indium(III) phosphide (F-43m), P-core undissociated 60° dislocation with Ge on the In site,, Burgers vector 1/2⟨110⟩, line along ⟨110⟩, glide plane (111), core structure: glide set, with a 5/7 ring and a single period, one defect per 16.7 Å of line by HSE06 on r2SCAN geometries (remark: the same calculation in r2SCAN missed its lab check in Si; includes the potential of a charged line, which depends on the cell) → binding energy to the dislocation (positive if they attract, Fermi level 0.81 eV above the valence band) 0.75 eV, binding energy to the dislocation (positive if they attract, Fermi level 1.2 eV above the valence band) 0.75 eV
silicon (Fd-3m), substitutional Se on the Si site at the 90° Shockley partial dislocation, Burgers vector 1/6⟨112⟩, line along ⟨110⟩, glide plane (111), core structure: glide set, with the single-period reconstruction, one defect per 15.4 Å of line by r²SCAN (remark: this method missed its lab check; the clean core has a lower form, which was corrected for) → binding energy to the dislocation (positive if they attract, Fermi level 0.08 eV above the valence band) 0.92 eV, binding energy to the dislocation (positive if they attract, Fermi level 0.59 eV above the valence band) 1.46 eV